r2SCAN + spin-orbit coupling run on CaYbBr4 in C2/m finished: valence-band spin splitting = 0.00 meV, linear spin-splitting coefficient for holes = 0.00 eV Å, spin splitting ΔCB = 0.00 meV, CB spin-splitting coefficient α = 0.00 eV Å